With r²SCAN with spin-orbit coupling, we obtain for half-Heusler ScAuSn [#216] a spin-orbit split-off energy Δ_SO (r2SCAN) of 0.614 eV, a spin splitting at the top of the valence band with the r2SCAN meta-GGA of 0.000 meV, a spin splitting at the bottom of the conduction band with the r2SCAN meta-GGA of 11 meV, a CBM k-linear spin-splitting strength (r2SCAN+SOC) of 0.30 eV Å and a Rashba character of the spin texture around the conduction band minimum in r²SCAN of 0.00 %.